According to LAK on r2SCAN geometries, an O atom (bonded to 1 In, 1 Ga and 1 Zn; to 2 In, 1 Ga and 1 Zn without the defect; 3.38 Å from the defect) at an O vacancy with one H 3.2 Å away (charge -1; as H on metal; the missing O was bonded to 3 In and 1 Ga; the metals nearest to the vacant site are Zn at 1.4 Å, In at 1.8 Å, In at 2.3 Å, Ga at 3.0 Å and Ga at 3.5 Å) in low-density amorphous structure of InGaZnO₄ at 5.53 grams per cubic centimetre (remark: such values missed their lab check; a learned potential made the glass; metals trap two of the electrons, and in HSE06 such forms are almost never as stable as charge +1; includes a lasting rearrangement of the glass; the sign means little, as η is near 1) has a ¹⁷O quadrupole coupling C_Q (eQV_zz/h) of 3.28 MHz.
At the RPBE ΔSCF on r2SCAN+rVV10 geometries level, a Cl atom (bonded to W) of intact adsorbed WCl5 on bare (010) surface of NiSi (space group Pnma, b < a and b < c) (surface concentration Γ = 0.89 nm⁻²) (remark: not checked against measurements; the thin slab distorts; the surface is metastable, as it has a lower form; at best metastable, as a reacted form is lower; a charge-transfer final state, so the main line may lie higher) shows a Cl 2p3/2 binding energy shift relative to Cl bonded to H in gas-phase HCl (work function of the adsorbate-free surface added) of -5.00 eV.